Simulation summary

- Ti<sub>2</sub>Al<sub>3</sub> in I4/mmm, tetragonal: EAM (force field) (remark: doubtful: it relaxed to a cell whose proportions differ from the given one's by over 8%) G<sub>VRH</sub> 47.70 GPa, Hill-averaged Young's modulus 125.4 GPa, elastic stiffness constant C<sub>11</sub> 159.9 GPa, elastic stiffness constant C<sub>12</sub> 70.00 GPa, elastic stiffness constant C<sub>13</sub> 103.1 GPa, elastic stiffness constant C<sub>33</sub> 148.3 GPa
- HfZrTiNi4As4 in Pm: SevenNet-0 (machine-learned potential) G<sub>VRH</sub> 37.54 GPa, Hill-averaged Young's modulus 102.4 GPa, Poisson's ratio (Voigt–Reuss–Hill average) 0.364, polycrystalline longitudinal sound velocity 4.638 km/s, v<sub>t</sub> (polycrystal) 2.145 km/s, Debye characteristic temperature from elastic data 286.9 K
- LaYAgCu in F-43m, cubic: PET-OMAD-S (machine-learned potential) G<sub>VRH</sub> 18.06 GPa, Hill-averaged Young's modulus 49.50 GPa, elastic stiffness constant C<sub>11</sub> 81.75 GPa, elastic stiffness constant C<sub>12</sub> 54.62 GPa, elastic stiffness constant C<sub>44</sub> 21.87 GPa, Poisson's ratio (Voigt–Reuss–Hill average) 0.370
- BeCuAgCl<sub>4</sub> in I-4, tetragonal: PET-OMAD-S (machine-learned potential) G<sub>VRH</sub> 7.14 GPa, Hill-averaged Young's modulus 19.65 GPa, Γ-point frequency of the computational cell's topmost phonon branch 538.7 1/cm, mixing energy relative to BeCu<sub>2</sub>Cl<sub>4</sub> and BeAg<sub>2</sub>Cl<sub>4</sub> in the I-42m structure 1.384 meV atom⁻¹, Poisson's ratio (Voigt–Reuss–Hill average) 0.376, polycrystalline longitudinal sound velocity 3.217 km/s
- Sc₂MnC₂ in C2/m: MACE-MPA-0 (machine-learned potential) G<sub>VRH</sub> 69.57 GPa, Hill-averaged Young's modulus 175.2 GPa, Poisson's ratio (Voigt–Reuss–Hill average) 0.259, polycrystalline longitudinal sound velocity 7.103 km/s, v<sub>t</sub> (polycrystal) 4.050 km/s, Debye characteristic temperature from elastic data 566.7 K
- LaIrAuGa<sub>2</sub> in P4/nmm, tetragonal: MACE-MPA-0 (machine-learned potential) G<sub>VRH</sub> 14.93 GPa, Hill-averaged Young's modulus 42.50 GPa, elastic stiffness constant C<sub>11</sub> 127.0 GPa, elastic stiffness constant C<sub>12</sub> 52.59 GPa, elastic stiffness constant C<sub>13</sub> 96.61 GPa, elastic stiffness constant C<sub>33</sub> 125.6 GPa
- LiCaMgSiN<sub>3</sub> in C2/m, monoclinic: PET-MAD-S 1.6 (machine-learned potential) G<sub>VRH</sub> 74.66 GPa, Hill-averaged Young's modulus 181.5 GPa, Poisson's ratio (Voigt–Reuss–Hill average) 0.215, polycrystalline longitudinal sound velocity 8.428 km/s, v<sub>t</sub> (polycrystal) 5.076 km/s, Debye characteristic temperature from elastic data 738.7 K
- In<sub>3</sub>Ga<sub>3</sub>N<sub>5</sub>As in Cm, monoclinic: PET-OMat-S (machine-learned potential) G<sub>VRH</sub> 47.94 GPa, Hill-averaged Young's modulus 124.4 GPa, Poisson's ratio (Voigt–Reuss–Hill average) 0.297, Vickers hardness (empirical model) 7.239 GPa, polycrystalline longitudinal sound velocity 5.182 km/s, v<sub>t</sub> (polycrystal) 2.784 km/s
- Sn2SiGeO8 in I-4m2: HSE06 G<sub>VRH</sub> 87.40 GPa, Hill-averaged Young's modulus 231.5 GPa, elastic stiffness constant C<sub>11</sub> 380.1 GPa, elastic stiffness constant C<sub>12</sub> 88.04 GPa, elastic stiffness constant C<sub>13</sub> 153.0 GPa, elastic stiffness constant C<sub>33</sub> 450.4 GPa
- Na4Cd4P2BiSb in Pm: PET-OMat-S (machine-learned potential) G<sub>VRH</sub> 15.23 GPa, Hill-averaged Young's modulus 39.87 GPa, Γ-point frequency of the computational cell's topmost phonon branch 248.7 1/cm, mixing energy relative to Na<sub>2</sub>Cd<sub>2</sub>PSb and Na<sub>2</sub>Cd<sub>2</sub>PBi in the R3m structure 0.858 meV atom⁻¹, Poisson's ratio (Voigt–Reuss–Hill average) 0.309, polycrystalline longitudinal sound velocity 3.337 km/s
- Ru<sub>3</sub>Ga<sub>2</sub>Al in Cmmm, orthorhombic: PET-OMAD-S (machine-learned potential) G<sub>VRH</sub> 93.39 GPa, Hill-averaged Young's modulus 243.6 GPa, Poisson's ratio (Voigt–Reuss–Hill average) 0.304, polycrystalline longitudinal sound velocity 5.820 km/s, v<sub>t</sub> (polycrystal) 3.088 km/s, Debye characteristic temperature from elastic data 433.9 K
- Sr12SiGe3O4 in Pm: MACE-MPA-0 (machine-learned potential) G<sub>VRH</sub> 32.74 GPa, Hill-averaged Young's modulus 80.02 GPa, Γ-point frequency of the computational cell's topmost phonon branch 316.9 1/cm, mixing energy relative to Sr<sub>3</sub>SiO and Sr<sub>3</sub>GeO in the Pnma structure -1.683 meV atom⁻¹, Poisson's ratio (Voigt–Reuss–Hill average) 0.222, polycrystalline longitudinal sound velocity 4.574 km/s
- Rb<sub>3</sub>Na<sub>6</sub>Sb<sub>2</sub>AsO<sub>12</sub> in I222, orthorhombic: MACE-MPA-0 (machine-learned potential) G<sub>VRH</sub> 17.56 GPa, Hill-averaged Young's modulus 45.39 GPa, Γ-point frequency of the computational cell's topmost phonon branch 752.2 1/cm, mixing energy relative to RbNa<sub>2</sub>SbO<sub>4</sub> and RbNa<sub>2</sub>AsO<sub>4</sub> in the I-42m structure 2.437 meV atom⁻¹, Poisson's ratio (Voigt–Reuss–Hill average) 0.292, polycrystalline longitudinal sound velocity 4.091 km/s
- InSe in Cm, monoclinic: rev-vdW-DF2 G<sub>VRH</sub> 14.27 GPa, Hill-averaged Young's modulus 36.13 GPa, Poisson's ratio (Voigt–Reuss–Hill average) 0.266
- BeO2 in Pa-3: PBEsol G<sub>VRH</sub> 169.2 GPa, Hill-averaged Young's modulus 401.7 GPa, elastic stiffness constant C<sub>11</sub> 363.4 GPa, elastic stiffness constant C<sub>12</sub> 138.7 GPa, elastic stiffness constant C<sub>44</sub> 222.8 GPa, Poisson's ratio (Voigt–Reuss–Hill average) 0.187
- Ti2Rh8Zn3InGa2 in I4/mmm: PET-MAD-S 1.6 (machine-learned potential) G<sub>VRH</sub> 72.03 GPa, Hill-averaged Young's modulus 189.7 GPa, Γ-point frequency of the computational cell's topmost phonon branch 292.5 1/cm, mixing energy relative to TiRh<sub>4</sub>Zn<sub>2</sub>Ga and TiRh<sub>4</sub>In<sub>2</sub>Ga in the P4/mmm structure 7.740 meV atom⁻¹, Poisson's ratio (Voigt–Reuss–Hill average) 0.317, polycrystalline longitudinal sound velocity 5.165 km/s